Calculations on the gas-phase dissociation As(OMe)⁻ → As + OCH3⁻ with ωB97M-V//ωB97X-D3(BJ) (remark: not checked against measurements) yield an energy change on dissociation at 0 K of 2.11 eV. With r2SCAN+rVV10, we obtain for an inhibitor layer of 1-hexyne (bound by BuCCH → C6H9* + ½ H2) on clean TiN(100) surface (1.78 nm² cell) (remark: this method missed its lab check on layers' densities and losses; its electronic state is in doubt) a reaction energy per additional molecule on increasing the coverage from 3.9 to 4.5 nm⁻² of -0.14 eV and a reaction energy per additional molecule on increasing the coverage from 4.5 to 5 nm⁻² of -0.48 eV. Calculations on the cleavage of the Ga–O bond by aqueous HF2⁻ in the Ga(OH)2(H2O)-OGa(OH)2(H2O) cluster model of Ga2O3 (3 further explicit waters, etchant at 1 mol/L, a path on which the metal first binds the new group) with PBE0-D3(BJ)/SMD//B3LYP-D4 (remark: this method missed its lab check; the change with temperature is unreliable; rough, as its top isn't a saddle; the metal has fewer neighbors than in many solids, so may react far more easily than its film; the metal may hold too few waters; ωB97M-V's barriers on metals are below measured ones; forms with a further bridge, which can be much lower, were left out) yield a decadic logarithm of the Eyring–Polanyi rate per bond in s⁻¹ at 80 °C with etchant at 1 mol dm⁻³ of 9.6. Calculations on randomly distributed N interstitials in Rh in Fm-3m (12.0 per 100 lattice sites) with DFT (PBEsol) yield a ρ of 12.0 g/cm^3 and a volume change relative to the perfect crystal with the same number of lattice sites (uncertainty at least 0.5 percentage points) of 7.4 %. With DFT (PBEsol), we obtain for the band of the O-H stretch of OH bonded to Si (the higher in wavenumber of 2 such; one mode per cell) at the reacting site after the step O-Hf(C5H5)(NMe2)2* → O-HfH(C5H5)(NMe2)* + MeN=CH2 (earlier: HfCp(NMe2)3 binds at O-H and loses NMe2 as HNMe2) on α-cristobalite SiO2(101) with 4.9 single silanols per nm² (1.6 nm² cell) (remark: the product may have lower forms) an average length of the stretching bonds of 0.992 Å. With ωB97M-V/SMD//B3LYP-D4 with no outer waters, we obtain for the aqueous conversion of [Cu(C2H7NO)(H2O)4]²⁺ (octahedral, doublet, ligand bound by 1 alcohol OH and 1 amine N, protonated at coordinated alcohol O) to [Cu(C2H7NO)(H2O)3]²⁺ (square pyramidal, doublet, ligand bound by 1 alcohol OH and 1 amine N, protonated at coordinated alcohol O) (balanced by liquid water; ligand, in any protonation state: ethanolamine) (remark: not checked against measurements) a Gibbs energy change under standard-state conditions at 25 °C of 4.1 kJ mol⁻¹. With r2SCAN on PBEsol geometries, we obtain for randomly distributed substitutional W on Ta sites in Ta2N in P-3m1 (12.1 per 100 lattice sites, or 18% of the Ta sites) (remark: a cell changed shape, which a film might not allow) a rough proportion of the projected density of states (PDOS) at the Fermi energy due to tantalum of 74 %, a rough proportion of the projected density of states (PDOS) at the Fermi energy due to nitrogen of 7 % and a rough proportion of the projected density of states (PDOS) at the Fermi energy due to tungsten of 19 %. With r2SCAN-D4/SMD//B3LYP-D4 with no outer waters and a literature proton hydration energy, we obtain for [Mg(H2O)6]2+ = [Mg(OH)(H2O)5]+ + H+ (aqueous) (remark: the same calculation in ωB97M-V/SMD missed its lab check; the method's mean absolute error on like measurements is 4.0 log units) an acid dissociation constant (pKa) at 25 °C of 11.8. Calculations on a Zn atom (with a share of the trapped electrons; neighbours O at 1.95, 2.05 and 2.42 Å; nearest metal In at 2.73 Å; 3.73 Å from the defect) at interstitial H (charge -1; as a hydroxyl; nearest metals Ga at 2.3 Å, Ga at 2.8 Å, In at 2.9 Å, Zn at 2.9 Å and In at 3.3 Å) in a-InGaZnO (In:Ga:Zn = 2:2:1) with LAK on r2SCAN geometries (remark: such values missed their lab check; a learned potential made the glass; metals trap two of the electrons, and in HSE06 such forms are almost never as stable as charge +1; includes a lasting rearrangement of the glass) yield an electric quadrupole interaction constant C_Q(⁶⁷Zn) of 28.3 MHz and an electric-field-gradient (EFG) asymmetry η of 0.70. Calculations on Fe at the Σ5 (310)[001] symmetric tilt grain boundary in bcc Mo (most stable interstitial site, one solute atom per 0.78 nm²) with r2SCAN meta-GGA (remark: this method missed its lab check) yield a solute binding energy relative to a substitutional site in bulk Mo, negative if bound of 0.40 eV. Calculations on an adsorbed layer of CN on Si-terminated TaSi2(10-12) (1.53 nm² cell) with rev-vdW-DF2 (remark: the surface itself rearranges; lies above a mixture of thinner and denser layers in rev-vdW-DF2) yield an electron work function at a surface coverage of 7.9 nm⁻² of 7.29 eV and a mean atoms-in-molecules (Bader) net charge per adsorbate at 7.9 per square nanometre of -1.33 e. Calculations on one He atom in vitreous InGaZnO4 (at one cell's lowest site, centred 2.27 Å from the nearest atom of the undisturbed glass, closest contact He to Ga 2.31 Å) with rev-vdW-DF2 on r2SCAN+rVV10 geometries (remark: not checked against measurements; a learned potential made the glass) yield an insertion energy (from the gas phase, negative when bound) of 0.26 eV. Calculations on tetragonal (P42/nmc) Hf0.5Zr0.5O2 with Ge on 18.8% of the cation sites (stress-free, one quasi-random Hf13Zr13Ge6O64 cell) with r2SCAN meta-GGA (remark: not checked against measurements; the tetragonal cell is distorted, and is tetragonal only on average) yield a mean optical dielectric constant of 4.71. Calculations on an O vacancy near the interface of SiO2 on Si(111) (3.8 Å into the amorphous SiO2 from interface 2, at a site bonded to 2 Si) with HSE06 hybrid DFT (remark: one site in one model; a metastable level; this method missed its lab check) yield a trap energy E_T − E_V for the +2/+1 transition, referenced to the Si valence band of 0.30 eV, an energy from the +2/+1 defect level up to the conduction band minimum of silicon of 0.82 eV, a +2/+1 CTL referenced to the VBM of amorphous SiO2 of 3.90 eV and a trap level (+2/+1) below E_C of a-SiO2 of 3.57 eV. With HSE06 hybrid DFT, we obtain for C_O+F near the a-SiO2/a-InGaZnO4 interface (model 2) (6.6 Å into the amorphous InGaZnO4 from interface 1) (remark: one site in one model; includes a wider rearrangement of the stack; an unsure charge correction; not checked against measurements) an energy released on binding a free F atom, with the defect in charge state +3 both before and after of 5.78 eV, a binding energy of F relative to a free F atom (positive if bound), Fermi level at the VBM of amorphous InGaZnO4 of 1.52 eV, an energy required to remove the F atom to a free atom, with the Fermi level at midgap of amorphous InGaZnO4 of 2.83 eV and a fluorine binding energy (positive when bound, relative to the free atom) for E_F at the bottom of the conduction band of amorphous InGaZnO4 of 4.14 eV. Calculations on a Si dangling bond (backed by three C) with added SH near the interface of SiO2 on the polar faces of 4H-SiC (0.8 Å into the 4H-SiC from interface 1, the Si face, (0001), of 4H-SiC against SiO2) with HISS (remark: one site in one model; one charge is only metastable; a lower structure may be missing; the passivant also bonds to other atoms; the same calculation in HSE06 missed its lab check) yield a defect level (+2/+1) above E_V of 4H-SiC of -0.13 eV.